Relaxed structures from a DFT study of these cases:
- solid Y(C14H26NO2)3 (C14H26NO2 has SMILES COCCN=C(C=C([O-])C(C)(C)C)C(C)(C)C); molecular crystal, hypothetical packing copied from the Er analogue
- gaseous Y(C14H26NO2)3 (C14H26NO2 has SMILES COCCN=C(C=C([O-])C(C)(C)C)C(C)(C)C); hypothetical packing copied from the Er analogue

They can include metastable forms, forms that only their symmetry keeps from distorting, and reference structures, such as a clean host or a free molecule. Many lattices were held, and may come from another functional.

The crystal (Y(C14H26NO2)3), relaxed in rev-vdW-DF2 with the lattice free:
{"group": "P2_1/c", "cell": {"a": 10.212, "b": 26.93, "c": 17.298, "beta": 104.75}, "sites": [["C", "4e", 0.0059, 0.2205, 0.1059], ["C", "4e", 0.0162, 0.5467, 0.9213], ["C", "4e", 0.0282, 0.0244, 0.7256], ["C", "4e", 0.0406, 0.7138, 0.8032], ["C", "4e", 0.047, 0.1235, 0.3896], ["C", "4e", 0.0577, 0.6909, 0.9455], ["C", "4e", 0.0786, 0.7328, 0.8901], ["C", "4e", 0.0844, 0.217, 0.0513], ["C", "4e", 0.0923, 0.0398, 0.6574], ["C", "4e", 0.0934, 0.1407, 0.8899], ["C", "4e", 0.1024, 0.5358, 0.341], ["C", "4e", 0.1215, 0.0053, 0.7979], ["C", "4e", 0.1344, 0.6648, 0.2006], ["C", "4e", 0.1466, 0.559, 0.4854], ["C", "4e", 0.1505, 0.1736, 0.0317], ["C", "4e", 0.164, 0.5269, 0.7206], ["C", "4e", 0.1644, 0.0899, 0.6817], ["C", "4e", 0.1701, 0.0911, 0.3927], ["C", "4e", 0.1756, 0.2271, 0.9122], ["C", "4e", 0.1904, 0.1749, 0.9504], ["C", "4e", 0.1965, 0.0012, 0.6451], ["C", "4e", 0.2121, 0.5532, 0.4148], ["C", "4e", 0.2177, 0.0864, 0.0622], ["C", "4e", 0.2283, 0.7488, 0.913], ["C", "4e", 0.2664, 0.6041, 0.3968], ["C", "4e", 0.2793, 0.5643, 0.7315], ["C", "4e", 0.3321, 0.5173, 0.4389], ["C", "4e", 0.3406, 0.1607, 0.9603], ["C", "4e", 0.3525, 0.0744, 0.1198], ["C", "4e", 0.3789, 0.213, 0.7321], ["C", "4e", 0.3819, 0.1352, 0.3923], ["C", "4e", 0.3885, 0.2008, 0.289], ["C", "4e", 0.3892, 0.6313, 0.0019], ["C", "4e", 0.399, 0.1417, 0.5403], ["C", "4e", 0.3993, 0.7432, 0.6823], ["C", "4e", 0.4477, 0.172, 0.3559], ["C", "4e", 0.4547, 0.0608, 0.2574], ["C", "4e", 0.4562, 0.5895, 0.6746], ["C", "4e", 0.46, 0.1168, 0.4769], ["C", "4e", 0.4617, 0.0595, 0.4834], ["C", "4e", 0.4691, 0.2411, 0.2578], ["C", "4e", 0.4995, 0.7185, 0.3175], ["H", "4e", 0.012, 0.6535, 0.6187], ["H", "4e", 0.0293, 0.6033, 0.087], ["H", "4e", 0.0319, 0.0596, 0.5319], ["H", "4e", 0.0494, 0.1794, 0.5674], ["H", "4e", 0.059, 0.7425, 0.762], ["H", "4e", 0.0674, 0.2038, 0.7157], ["H", "4e", 0.0682, 0.588, 0.4725], ["H", "4e", 0.0692, 0.5116, 0.9415], ["H", "4e", 0.0698, 0.2401, 0.8965], ["H", "4e", 0.0766, 0.1576, 0.4255], ["H", "4e", 0.0843, 0.2495, 0.0145], ["H", "4e", 0.0908, 0.1184, 0.6884], ["H", "4e", 0.0915, 0.7019, 0.0089], ["H", "4e", 0.0919, 0.5318, 0.6611], ["H", "4e", 0.0928, 0.5739, 0.9147], ["H", "4e", 0.0969, 0.1014, 0.9076], ["H", "4e", 0.0997, 0.5238, 0.4974], ["H", "4e", 0.1011, 0.6806, 0.7977], ["H", "4e", 0.1154, 0.6981, 0.1619], ["H", "4e", 0.1169, 0.6581, 0.937], ["H", "4e", 0.1182, 0.1425, 0.8315], ["H", "4e", 0.1373, 0.0562, 0.3596], ["H", "4e", 0.1438, 0.0583, 0.071], ["H", "4e", 0.1494, 0.5357, 0.1315], ["H", "4e", 0.1685, 0.6761, 0.2633], ["H", "4e", 0.1851, 0.6319, 0.3831], ["H", "4e", 0.2064, 0.0108, 0.2206], ["H", "4e", 0.2083, 0.2259, 0.8563], ["H", "4e", 0.2118, 0.6414, 0.1837], ["H", "4e", 0.212, 0.0811, 0.4558], ["H", "4e", 0.2145, 0.1026, 0.6357], ["H", "4e", 0.2221, 0.022, 0.8135], ["H", "4e", 0.2236, 0.5691, 0.5402], ["H", "4e", 0.2276, 0.0815, 0.001], ["H", "4e", 0.238, 0.0122, 0.5946], ["H", "4e", 0.2391, 0.6027, 0.7201], ["H", "4e", 0.2392, 0.2451, 0.4513], ["H", "4e", 0.2424, 0.087, 0.7387], ["H", "4e", 0.2437, 0.7188, 0.3778], ["H", "4e", 0.262, 0.7413, 0.4769], ["H", "4e", 0.2813, 0.5026, 0.1987], ["H", "4e", 0.2855, 0.2231, 0.6873], ["H", "4e", 0.2913, 0.1332, 0.5332], ["H", "4e", 0.2923, 0.7183, 0.9011], ["H", "4e", 0.2994, 0.0204, 0.9505], ["H", "4e", 0.3124, 0.6014, 0.3457], ["H", "4e", 0.3285, 0.7256, 0.1645], ["H", "4e", 0.3372, 0.6165, 0.0456], ["H", "4e", 0.3392, 0.6152, 0.9431], ["H", "4e", 0.3431, 0.5629, 0.794], ["H", "4e", 0.345, 0.6172, 0.4493], ["H", "4e", 0.3473, 0.7147, 0.7095], ["H", "4e", 0.3508, 0.1958, 0.7835], ["H", "4e", 0.3632, 0.041, 0.4645], ["H", "4e", 0.3659, 0.1653, 0.9025], ["H", "4e", 0.3663, 0.1224, 0.9799], ["H", "4e", 0.3742, 0.6716, 0.9977], ["H", "4e", 0.3809, 0.0355, 0.112], ["H", "4e", 0.3886, 0.5147, 0.3926], ["H", "4e", 0.4029, 0.5308, 0.4942], ["H", "4e", 0.4058, 0.2066, 0.1402], ["H", "4e", 0.4066, 0.6251, 0.6515], ["H", "4e", 0.4075, 0.1856, 0.0036], ["H", "4e", 0.4088, 0.1824, 0.5376], ["H", "4e", 0.4193, 0.7273, 0.6276], ["H", "4e", 0.432, 0.0611, 0.3159], ["H", "4e", 0.432, 0.686, 0.3024], ["H", "4e", 0.4338, 0.0996, 0.1121], ["H", "4e", 0.4342, 0.1851, 0.7062], ["H", "4e", 0.4488, 0.6813, 0.1137], ["H", "4e", 0.4495, 0.7462, 0.347], ["H", "4e", 0.4549, 0.1293, 0.6006], ["H", "4e", 0.4561, 0.5843, 0.2409], ["H", "4e", 0.4731, 0.0224, 0.2404], ["H", "4e", 0.4734, 0.5439, 0.0527], ["H", "4e", 0.4759, 0.0963, 0.7653], ["H", "4e", 0.4832, 0.0765, 0.8657], ["H", "4e", 0.4921, 0.5489, 0.954], ["N", "4e", 0.1003, 0.5325, 0.7858], ["N", "4e", 0.1692, 0.1348, 0.08], ["N", "4e", 0.2605, 0.1183, 0.3546], ["O", "4e", 0.0063, 0.064, 0.1787], ["O", "4e", 0.0091, 0.6854, 0.3456], ["O", "4e", 0.0118, 0.6373, 0.1921], ["O", "4e", 0.2661, 0.1953, 0.2462], ["O", "4e", 0.3377, 0.0802, 0.2004], ["O", "4e", 0.359, 0.5522, 0.6769], ["Y", "4e", 0.1361, 0.1285, 0.2138]]}

A free molecule (42 C, 78 H, 3 N, 6 O and 1 Y atoms), relaxed in rev-vdW-DF2:
130
pbc="F F F"
H -3.604 -3.729 -0.353
H 1.521 1.563 4.475
H 3.311 2.407 -2.58
H -4.848 3.786 -2.501
H -5.702 2.493 -3.411
H -4.116 3.1 -3.995
H -1.658 2.648 -2.499
H -0.162 1.669 -2.744
H -0.038 3.323 -2.05
H 1.202 -4.328 0.342
H 1.633 -3.075 1.57
H 2.843 -3.578 0.335
H -4.623 -4.702 -2.169
H -4.13 -5.357 -3.751
H -4.778 -3.695 -3.634
H -1.758 -5.857 -2.928
H -2.284 -5.323 -1.309
H -0.841 -4.603 -2.052
H -1.094 -3.193 -4.215
H -2.713 -2.798 -4.82
H -2.102 -4.481 -4.932
H -2.126 -0.596 2.653
H -3.174 -1.553 3.73
H -3.866 -0.788 2.274
H -0.53 -2.495 2.403
H -1.101 -4.116 1.896
H -1.523 -3.477 3.509
H -3.986 -3.739 3.122
H -3.596 -4.536 1.585
H -4.747 -3.17 1.614
H 3.589 -1.618 2.085
H 4.811 -1.465 3.383
H 4.32 -0.035 2.431
H 1.96 -2.68 3.794
H 1.597 -1.821 5.311
H 3.222 -2.514 5.047
H 4.3 -0.269 5.474
H 2.694 0.401 5.827
H 3.75 1.192 4.62
H 5.146 2.193 0.647
H 3.811 2.24 1.834
H 4.808 3.699 1.545
H 4.93 3.553 -1.541
H 4.556 4.997 -0.574
H 3.44 4.486 -1.859
H 1.696 3.521 1.351
H 1.537 4.482 -0.15
H 2.681 5.001 1.116
H -1.356 4.89 4.066
H -1.643 4.149 2.485
H 0.016 4.525 2.992
H -0.507 3.825 5.918
H 1.022 3.512 5.069
H 0.182 2.188 5.932
H -2.614 2.946 5.234
H -2.859 1.984 3.759
H -1.961 1.291 5.119
H 0.879 1.426 -5.01
H 0.52 -0.286 -4.728
H 1.592 0.186 -6.065
H 3.757 -1.003 -5.328
H 2.786 -1.853 -4.117
H 4.234 -0.954 -3.613
H 3.715 1.27 -5.725
H 4.462 1.513 -4.13
H 3.034 2.475 -4.615
H -3.871 -0.484 -1.109
H -2.285 0.178 -1.523
H -3.148 0.841 -3.809
H -4.778 0.283 -3.323
H -2.475 2.521 1.993
H -2.466 1.015 1.065
H 0.982 -1.692 -3.554
H -0.267 -1.533 -2.321
H -2.51 2.924 -0.438
H -0.984 3.587 0.279
H 2.572 -2.655 -1.897
H 1.029 -3.585 -1.955
N -2.836 -1.499 -2.672
O -4.048 1.926 -2.261
O -1.493 -1.239 0.227
O 1.22 -0.787 2.178
O 2.098 1.283 0.272
C -3.011 -2.855 -0.624
C 1.069 1.117 3.601
C 2.733 1.722 -1.974
C -2.826 -2.635 -2.054
C -2.392 -2.187 0.405
C 1.65 -0.07 3.174
C 2.687 2.014 -0.61
C -0.123 1.742 3.103
C 2.173 0.583 -2.632
N -0.613 1.397 1.928
N 1.324 -0.208 -1.991
O -0.788 1.821 -0.802
O 1.284 -2.345 -0.299
C -4.712 2.868 -3.089
C -0.656 2.409 -2.107
C 1.771 -3.402 0.534
C -4.15 -4.446 -3.13
C -1.854 -4.983 -2.263
C -2.124 -3.572 -4.309
C -2.973 -1.295 2.677
C -1.37 -3.202 2.452
C -3.813 -3.561 2.049
C 3.959 -0.968 2.89
C 2.377 -2.005 4.555
C 3.423 0.22 5.021
C 4.343 2.821 1.067
C 4.112 4.118 -1.068
C 2.248 4.121 0.612
C -0.962 4.157 3.343
C 0.036 3.084 5.311
C -2.14 2.22 4.553
C 1.313 0.412 -5.023
C 3.37 -0.943 -4.298
C 3.501 1.48 -4.665
C -3.182 -0.291 -1.96
C -3.819 0.685 -2.938
C -1.853 1.892 1.344
C 0.828 -1.487 -2.487
C -1.566 2.668 0.074
C 1.483 -2.61 -1.697
C -2.718 -3.902 -2.935
C -2.653 -2.572 1.877
C 2.85 -0.681 3.921
C 3.364 3.273 -0.032
C -0.795 2.79 4.045
C 2.573 0.372 -4.126
Y 0.365 -0.101 0.276

A free molecule (42 C, 78 H, 3 N, 6 O and 1 Y atoms), relaxed in rev-vdW-DF2:
130
pbc="F F F"
H 0.525 3.127 4.096
H 4.023 -1.841 -2.401
H -3.349 -2.615 -2.226
H -2.013 5.542 -3.013
H -2.636 6.392 -1.557
H -3.543 4.999 -2.237
H -2.544 2.222 -2.046
H -2.863 0.677 -1.172
H -2.444 0.641 -2.921
H 0.892 -1.972 4.052
H 1.835 -2.322 2.552
H 0.513 -3.433 3.064
H -0.899 4.155 5.449
H -2.519 3.939 6.157
H -2.33 4.817 4.613
H -2.169 1.428 6.245
H -0.547 1.589 5.516
H -1.755 0.521 4.769
H -3.827 1.506 3.622
H -4.07 3.26 3.596
H -4.178 2.37 5.149
H 2.841 3.424 0.949
H 2.955 1.695 0.494
H 4.26 2.458 1.437
H 2.696 -0.11 2.199
H 2.431 0.288 3.926
H 4.016 0.597 3.162
H 4.002 3.02 3.77
H 2.511 2.725 4.687
H 2.568 4.039 3.478
H 1.838 -4.046 0.825
H 2.935 -5.371 0.335
H 1.877 -4.583 -0.869
H 3.884 -2.784 1.816
H 5.305 -2.483 0.785
H 4.919 -4.148 1.307
H 3.93 -4.094 -2.327
H 4.895 -4.936 -1.091
H 5.362 -3.301 -1.606
H -0.489 -4.919 -2.762
H 0.888 -3.786 -2.87
H 0.216 -4.524 -4.355
H -2.786 -4.196 -3.703
H -1.998 -3.779 -5.242
H -2.982 -2.562 -4.4
H 0.589 -1.47 -3.818
H -0.991 -0.958 -4.484
H -0.034 -2.203 -5.331
H 3.525 1.462 -5.277
H 2.124 1.849 -4.27
H 2.332 0.199 -4.891
H 5.384 0.3 -4.609
H 4.397 -1.154 -4.349
H 5.537 -0.6 -3.086
H 5.101 2.337 -3.404
H 3.827 2.607 -2.195
H 5.148 1.483 -1.84
H -6.113 -0.744 0.776
H -5.178 -0.016 -0.548
H -4.559 0.053 1.108
H -5.565 -3.141 1.536
H -4.09 -2.487 2.263
H -3.983 -3.844 1.12
H -6.307 -2.706 -0.611
H -4.919 -3.633 -1.22
H -5.3 -2.025 -1.904
H -0.439 3.901 0.992
H -1.163 2.483 0.224
H -3.324 3.772 -0.11
H -2.517 5.231 0.538
H 1.973 2.493 -2.498
H 1.256 2.397 -0.884
H -3.272 -0.772 2.225
H -1.893 0.305 1.991
H -0.463 2.835 -2.548
H -0.036 1.324 -3.455
H -1.753 -2.702 2.647
H -1.414 -1.333 3.768
N -2.065 3.017 2.048
O -1.748 4.52 -1.268
O 0.55 1.264 1.353
O 2.139 -1.603 0.298
O -0.196 -1.994 -1.483
C 0.087 2.688 3.199
C 3.287 -1.358 -1.774
C -2.558 -2.23 -1.596
C -1.368 2.764 3.108
C 0.945 2.013 2.365
C 2.958 -2.042 -0.611
C -1.266 -2.345 -2.111
C 2.866 -0.046 -2.17
C -2.933 -1.739 -0.306
N 1.827 0.522 -1.587
N -2.05 -1.1 0.446
O -0.892 1.049 -1.579
O -0.043 -1.605 2.224
C -2.529 5.408 -2.052
C -2.274 1.157 -1.96
C 0.852 -2.382 3.028
C -1.958 3.969 5.208
C -1.619 1.481 5.291
C -3.646 2.436 4.185
C 3.168 2.426 1.287
C 2.925 0.613 2.995
C 2.902 3.013 3.699
C 2.496 -4.409 0.025
C 4.482 -3.188 0.987
C 4.499 -3.953 -1.394
C -0.037 -4.113 -3.364
C -2.27 -3.389 -4.248
C -0.316 -1.819 -4.337
C 2.866 1.073 -4.484
C 4.821 -0.268 -3.852
C 4.48 1.846 -2.638
C -5.092 -0.584 0.393
C -4.508 -2.9 1.338
C -5.273 -2.62 -0.978
C -1.405 3.381 0.817
C -2.34 4.27 0.012
C 1.341 1.871 -1.853
C -2.242 -0.736 1.847
C -0.045 1.817 -2.464
C -1.394 -1.656 2.71
C -2.148 2.645 4.437
C 2.47 2.031 2.603
C 3.617 -3.392 -0.273
C -1.008 -2.927 -3.515
C 3.727 0.652 -3.27
C -4.42 -1.951 0.119
Y 0.285 -0.449 0.031
